Pt2Sn2SSe7 in P3m1, neutral Pt monovacancy (next to 3 S and 3 Se), pure-element reservoirs, 36-atom supercell by PET-MAD-S 1.6 (machine-learned potential) (remark: doubtful: it includes the strain energy of another functional's geometry) -> formation energy 4.0 eV
Li3NaH4 in Pm-3m by PBE -> atomic volume 10 Å³/atom